Ti6TaAlC4 (P-6m2, #187), neutral O at an interstitial site (O_i), 48-atom simulation cell | mBEEF | density of states within about 0.4 eV of the Fermi level: 0.411 states/eV per atom
Fe5Co4Ni (P4/m), neutral Fe vacancy (next to 8 Co), 30-atom cell | SOGGA | density of states within about 0.4 eV of the Fermi level: 0.847 states/eV per atom | spin polarisation near the Fermi level: -59.95 % | net spin moment of the cell: 60.68 μB | largest spin moment on one atom: 2.714 μB
A15 Nb3Au, substitutional In on the Au site (In_Au), substituted fraction x = 1/8 | DFT-PBEsol | density of states within about 0.4 eV of the Fermi level: 1.147 states/eV per atom
TiSi2 (P3212, #153) | PBEsol+SOC | density of states within about 0.4 eV of the Fermi level: 0.418 states/eV per atom